Computed values

1. α-cristobalite SiO2(101) (Si-H coverage 4.9 nm⁻²), reaction Si-H* + Hf(MeCp)2Me(OMe) → Si-Hf(MeCp)2(OMe)* + CH4 (Hf(MeCp)2Me(OMe) = methoxo(methyl)bis(methylcyclopentadienyl)hafnium), A = 1.63 nm², P = 10 Pa: transition-state theory on optB88-vdW//r2SCAN+rVV10 (remark: r2SCAN+rVV10 missed its lab check on sticking probabilities; with estimated vibrations) base-10 logarithm of the unimolecular rate constant from the adsorbed state in s⁻¹ at 250 °C -7.1
2. Ru(0001) (clean surface), RuO4 adsorbed on a full inhibitor layer of 1-hexyne (bound by BuCCH → C6H9* + ½ H2; 6.3 per nm²), less one molecule per cell,, A = 1.57 nm², P = 10 Pa: transition-state theory on optB88-vdW//r2SCAN+rVV10 (remark: not checked against measurements; it binds more strongly between the inhibitors; the adsorbed precursor is ionized, so this holds only at about one per cell; with estimated vibrations) log₁₀ of the equilibrium fractional surface coverage of the undissociated molecule at 250 °C, reactions excluded -3.8